Within r2SCAN, Zr2TlC (P63/mmc) is found to have a real part of the dielectric function at 633 nm of 4.4 and an imaginary part of the dielectric function at 633 nm of 21.

InNbRh2 (I4/mmm) was studied in r2SCAN, where its real part of the dielectric function at 633 nm equals 16 and its imaginary part of the dielectric function at 633 nm equals 26.

GaGe2Sc2 (P4/mbm) was studied in r2SCAN, where its real part of the dielectric function at 633 nm equals 6.2 and its imaginary part of the dielectric function at 633 nm equals 24.

Ga2InPd (Cmcm) was studied in r2SCAN, where its real part of the dielectric function at 633 nm equals -19 and its imaginary part of the dielectric function at 633 nm equals 36.

Within r2SCAN, Si5Yb3 (P-62m) is found to have a real part of the dielectric function at 633 nm of 5.4 and an imaginary part of the dielectric function at 633 nm of 18.

Within r2SCAN, Al16Ru7Sc6 (Fm-3m) is found to have a real part of the dielectric function at 633 nm of -3.3 and an imaginary part of the dielectric function at 633 nm of 13.

Hf6NbZr (Amm2) was studied in r2SCAN, where its real part of the dielectric function at 633 nm equals -5.3 and its imaginary part of the dielectric function at 633 nm equals 23.

Within r2SCAN, AlN3Sc4 (P6_3/mmc) is found to have a real part of the dielectric function at 633 nm of 0.65 and an imaginary part of the dielectric function at 633 nm of 7.2.

As2Sc2Zr (P4/mbm) was studied in r2SCAN, where its real part of the dielectric function at 633 nm equals 6.6 and its imaginary part of the dielectric function at 633 nm equals 16.

Within r2SCAN, Pd2SbSn4 (R-3m) is found to have a real part of the dielectric function at 633 nm of -18 and an imaginary part of the dielectric function at 633 nm of 21.

BaPtSr (C2/m) was studied in r²SCAN+rVV10, where its real part of the dielectric function at 633 nm equals -3.4 and its imaginary part of the dielectric function at 633 nm equals 6.7.

Within r2SCAN, Pd3Au4Zn (C2/m) is found to have a real part of the dielectric function at 633 nm of -11 and an imaginary part of the dielectric function at 633 nm of 17.

NbW6Mo5 (Immm) was studied in r2SCAN, where its real part of the dielectric function at 633 nm equals 0.13 and its imaginary part of the dielectric function at 633 nm equals 26.

Within r2SCAN, In2Sc2Zn15 (R-3m) is found to have a real part of the dielectric function at 633 nm of 4.1 and an imaginary part of the dielectric function at 633 nm of 38.

ScPd14Cu (P4/mmm) was studied in r2SCAN, where its real part of the dielectric function at 633 nm equals -14 and its imaginary part of the dielectric function at 633 nm equals 19.

AlC2Mo2Ti (P6_3/mmc) was studied in r2SCAN, where its real part of the dielectric function at 633 nm equals 7.5 and its imaginary part of the dielectric function at 633 nm equals 17.

Rh5CuZn4 (P4/mmm) was studied in r2SCAN, where its real part of the dielectric function at 633 nm equals -2.5 and its imaginary part of the dielectric function at 633 nm equals 12.

InTe2 (C2/m) was studied in r²SCAN+rVV10, where its real part of the dielectric function at 633 nm equals 13 and its imaginary part of the dielectric function at 633 nm equals 12.

Ta2NiAs (Amm2) was studied in r2SCAN, where its real part of the dielectric function at 633 nm equals 8.4 and its imaginary part of the dielectric function at 633 nm equals 24.

Ni3Si2Zr (P6/mmm) was studied in r2SCAN, where its real part of the dielectric function at 633 nm equals 2.0 and its imaginary part of the dielectric function at 633 nm equals 15.

Within r²SCAN+rVV10, Bi3Sn (Pmmn) is found to have a real part of the dielectric function at 633 nm of -28 and an imaginary part of the dielectric function at 633 nm of 33.

Within r2SCAN, Pd5InAl2 (I4/mmm) is found to have a real part of the dielectric function at 633 nm of -9.4 and an imaginary part of the dielectric function at 633 nm of 14.

GaPd5Se (P4/mmm) was studied in r2SCAN, where its real part of the dielectric function at 633 nm equals -10 and its imaginary part of the dielectric function at 633 nm equals 23.

Within r2SCAN, Ag3Al8Ba3 (Immm) is found to have a real part of the dielectric function at 633 nm of 0.33 and an imaginary part of the dielectric function at 633 nm of 23.